Formula  System  Method  Remark  Longest cell edge in the pseudocubic setting [Å]
sub-stoichiometric tetragonal HfO2 (P42/nmc) with 3.12% uncompensated vacancies on O sites  clamped to the polar phase's (001) plane at -2% biaxial strain, in its own lowest orientation, Hf32O62 cell  r²SCAN  not checked against measurements; the tetragonal cell has distorted in this method  5.241
P42/nmc tetragonal ZrO2, Ga on 6.25% of cation sites, compensating O vacancies on 1.56% of O sites  clamped to the polar phase's (111) plane at -3% biaxial strain, in its own lowest orientation, one quasi-random Zr30Ga2O63 cell  r²SCAN  not checked against measurements; the tetragonal cell has distorted in this method  5.296